Simulation summary

ruthenium at a Σ7 (321)[-111] symmetrical tilt grain boundary in body-centered cubic molybdenum, replacing Mo, 5.38 solute atoms per nm²
functional: DFT-r2SCAN
remark: the solute changed the boundary's structure
shortest Ru–Mo interatomic distance: 2.47 angstrom
nearest-neighbor Ru-Ru distance (shortest): 2.73 angstrom
ruthenium solute charge by Bader partitioning: -0.82 e
solute-induced expansion normal to the boundary (relative to the clean boundary): -0.17 angstrom